First-principles data

Al1 Au4 Mg1 Sc2 (R-3m), Sn replacing Mg, 1 of 4 replaced by r2SCAN → substitution energy E_sub 0.57 eV
BaLa2Te4 (Cmcm), Bi substituting for Te (next to 2 Ba and 2 La), 1 in 16 by MACE-MPA-0 (machine-learned potential) → substitution energy E_sub 2.26 eV
Bi3Te2S (P-3m1), Au substituting for Bi (next to 3 S), 1 in 18 by rev-vdW-DF2 (remark: doubtful: it includes the strain energy of another functional's geometry) → substitution energy E_sub 1.57 eV
Au3 Mn1 Pd12 (P4/mmm), Cu replacing Pd (site 5 of 5), 1 of 24 replaced by PET-OMat-S (machine-learned potential) → substitution energy E_sub -0.16 eV